Calculated properties

* HfPdCu (P4/mmm): r2SCAN meta-GGA density of states within about 0.4 eV of the Fermi level 0.419 states/eV per atom, shear modulus (Hill average) 61.04 GPa, Young's modulus (Hill average) 162.9 GPa, elastic constant C11 200.7 GPa, elastic constant C12 155.3 GPa, elastic constant C13 118.9 GPa
* Al3 Cu1 Ni2 Y3, slab cut parallel to the (101̄0) plane, ~12 Å thick, indexed on the ordered crystal's axes: r2SCAN meta-GGA density of states within about 0.2 eV of the Fermi level 0.752 states/eV per atom
* tetragonal Co2 Cu2 Mo1 Nb3 (P4mm): r2SCAN meta-GGA density of states within about 0.4 eV of the Fermi level 0.920 states/eV per atom
* rhombohedral Ag1 F6 V1 (R3̄), neutral v_Ag, calculated in a cell of 32 atoms: N12 net spin moment of the cell 1 μB, largest spin moment on one atom 0.241 μB